Computed values

Formula	Symmetry	System	Functional	Result
ordered In$_{0.4}$Ga$_{0.4}$Al$_{0.2}$P	No. 160	(11$\bar{2}$0) face, d$_{slab}$ = 6.0 Å	DFT (PBEsol)	mean distance to the nearest neighbour 2.375 Å; distance between the film's outermost nuclei 4.640 Å; shortest distance between two atoms 2.313 Å
B20 manganese monosilicide	-	(001) face, d$_{slab}$ = 8.9 Å	DFT (PBEsol)	mean distance to the nearest neighbour 2.311 Å; distance between the film's outermost nuclei 7.537 Å; shortest distance between two atoms 2.273 Å
SnMgTiTe$_{4}$	No. 160	sheet, 1 layer thick	rVV10	mean distance to the nearest neighbour 2.874 Å; height between the outermost atoms 11.18 Å; lattice constant a 4.151 Å
Co (cobalt)	-	(111) film, thickness ~8 Å, Ag replacing the outermost Co atoms	DFT (PBEsol)	mean distance to the nearest neighbour 2.408 Å; height between the outermost atoms 6.718 Å; distance from a replaced site to the nearest atom of the rest of the film 2.796 Å